First-principles data

When gas-phase YCl₂(NCO) fragmenting into YCl(NCO) and atomic chlorine is calculated with B2GP-PLYP-D3(BJ)//ωB97X-D3(BJ) (remark: not checked against measurements), the BDE at 0 K is 5.24 eV.
When a Zn atom (bonded to 4 O; to 3 O without the defect; 3.24 Å from the defect) at an O vacancy holding one H (charge +1; as H on metal; the missing O was bonded to 4 Zn; nearest metals Zn at 1.7 Å, Zn at 2.1 Å, Zn at 2.8 Å, Zn at 3.2 Å and Zn at 3.6 Å) in a-Ga-Zn-O (cation ratio Ga:Zn = 1:5) is calculated with r2SCAN meta-GGA (remark: such values missed their lab check; a learned potential made the glass; includes a lasting rearrangement of the glass), the ⁶⁷Zn NQCC (C_Q) is -33.1 MHz and the EFG tensor asymmetry is 0.87.
We ran r2SCAN meta-GGA on the C54 TiSi2(001) / CsCl-type RhAl(110) junction (bottom layer first, surface-cell ratio 5:8, at most 1% strain, each crystal's close-packed direction rotated by 23° relative to that of the one below, lattice parameters ordered a < b < c) (remark: this method missed its lab check; an idealized interface; it has moments that may be an artifact) and found that its work of adhesion between TiSi₂ (bottom) and RhAl (top) is 2.76 J/m2.
When B in an interstitial position (Bᵢ) in tungsten disilicide (I4/mmm, tetragonal) (lowest-energy site, B coordinated by 4 Si and 4 W) is calculated with r2SCAN meta-GGA, the ħω_min of the three B normal modes (frozen host) is 60 meV, the B vibrational energy ħω (middle of three modes, frozen host lattice) is 86 meV and the vibrational quantum hν of B in a rigid host (stiffest of three modes) is 86 meV.
When CH₃NC(CH₂)NCH₂* → CH₃NCCH₂* + CH₂N* on Si-terminated NiSi₂(111) is calculated with optB88-vdW//rev-vdW-DF2 (remark: not checked against measurements), the ΔE_rxn (species adsorbed separately) is 0.37 eV.
When an O atom (in Cl2MoO2; bonded to Mo, and to Al and 2 Ru of the surface) of reacted MoO2Cl2 (split into Cl2MoO (on Al and Ru) and O (on Al and Ru)) on bare, unpassivated (110) RuAl (1.00 nm⁻² coverage) is calculated with PBEsol ΔSCF on r2SCAN+rVV10 geometries (remark: its lab check passed, but had no case like this; other products may be lower), the O 1s binding energy (referenced to the Fermi level, calibrated to one measured line) is 530.38 eV.
We ran RPBE on the clean NiAl(110) surface with an adsorbed Cu_4 cluster (most stable structure located, not reacted with the substrate) (remark: the same calculation in r2SCAN+rVV10 missed its lab check) and found that its Eb = [n E_adatom/slab − E_cluster/slab − (n − 1) E_slab]/n is 0.11 eV, its energy cost of splitting off one atom as an isolated adatom is 0.18 eV, its per-atom energy with the bulk metal as zero is 0.34 eV, its Eb = (E_slab + n E_atom − E_cluster/slab)/n is 2.70 eV and its ΔE of fission into supported clusters of size 2 and 2 is 0.23 eV.
We ran HSE06 hybrid DFT on hafnium tin carbide MAX phase (P6₃/mmc, hexagonal) (crystal structure from r2SCAN) and found that its Sharvin conductance per unit area through the (0001) plane is 0.361 ×10¹⁵ S/m², its Sharvin conductance per unit area through the (101̄0) plane is 0.581 ×10¹⁵ S/m², its Sharvin conductance per unit area through the (112̄0) plane is 0.587 ×10¹⁵ S/m² and its Sharvin conductance per unit area through the (101̄1) plane is 0.581 ×10¹⁵ S/m².
We ran ωB97M-V/SMD//B3LYP-D4 with 12 explicit outer waters on the aqueous [Fe(SO₃)(H₂O)₅]⁺ ion (octahedral, sextet, ligand bound by 1 O; ligand, in any protonation state: sulfite) and found that its intrinsic atomic orbital charge summed over the explicit outer waters is 0.48 e.
When the gas-phase dissociation BMe2(CH2tBu)⁺ → BMe(CH2tBu)⁺ + CH3 is calculated with ωB97M-V//ωB97X-D3(BJ) (remark: not checked against measurements), the 0 K dissociation energy is 0.92 eV.
We ran transition-state theory on rev-vdW-DF2//r2SCAN+rVV10 on the reaction Mo(PhEt)2 → C16H19Mo* + H* (by C-H scission; Mo(PhEt)2 = bis(ethylbenzene)molybdenum) at a full inhibitor layer of butanethiol (bound by BuSH → C4H9S* + ½ H2; 5.9 per nm²), less one molecule per cell, on clean molybdenum (110) surface (1.54 nm² slab cell, gas phase at 10 Pa) (remark: not checked against measurements; an unconfirmed saddle; with estimated vibrations) and found that its Arrhenius activation energy Ea with the adsorbed state as initial state, T = 250 °C is 1.63 eV, its log10 of the first-order rate constant for reaction of the adsorbed species, in s⁻¹, at 250 °C is -3.3 and its lg(k_rev/s⁻¹), T = 250 °C is 6.9.
When an extra K atom in amorphous ZrSiO4 (charge +1, mean over cells) is calculated with r2SCAN+rVV10 on r2SCAN geometries (remark: not checked against measurements; a learned potential made the glass), the energy barrier to migrate 10 Å from the most stable site is 3.03 eV.
We ran HSE06 hybrid DFT on Co in an interstitial position (Coᵢ) in tetragonal rutile tin dioxide (remark: a lower state may be missing; less sure for a partly filled d or f shell; the host's gap may be too narrow; this method missed its lab check) and found that its (+2/+3) thermodynamic transition level above the valence band edge is 1.04 eV and its (+2/+3) thermodynamic transition level below the conduction band edge is 1.82 eV.
We ran HSE06 hybrid DFT on wurtzite AlN doped with Sc (41.7% of all cation sites), with the dopants filling adjacent c-planes in sequence (Al₂₈Sc₂₀N₄₈ supercell, cell shape and volume relaxed to zero stress) and found that its longitudinal sound velocity v33^D is 8.95 km s⁻¹.
When the gas-phase reaction MoCl5 + B(OH)(OSiH3)2 → Mo(OB(OSiH3)2)Cl4 + HCl (second reactant: a molecular model of boron's hydroxyl; surface modeled: silica) is calculated with ωB97M-V//ωB97X-D3(BJ) (remark: not checked against measurements), the enthalpy of reaction at 298 K is -19.8 kJ/mol, the molar Gibbs energy change on reaction at 100 °C and a pressure of 1 bar is -5.3 kJ/mol, the molar Gibbs energy change on reaction at 200 °C and a pressure of 1 bar is -0.8 kJ/mol, the molar Gibbs energy change on reaction at 300 °C and a pressure of 1 bar is 3.7 kJ/mol and the molar Gibbs energy change on reaction at 400 °C and a pressure of 1 bar is 8.2 kJ/mol.
When the transition state of the gas-phase reaction Ru(C2H5)Cp(CO)2 + Si(OH)(NH2)3 → Ru(OSi(NH2)3)(C2H5)(CO)2 + CpH (singlet path; second reactant: a molecular model of a silanol on nitride; surface modeled: silicon nitride) is calculated with ωB97X-D3(BJ) (remark: another of the model's groups binds in the highest saddle, which may lie too low), the length of the forming H–C bond is 1.39 angstrom and the forming-bond H-C Mayer BO is 0.51.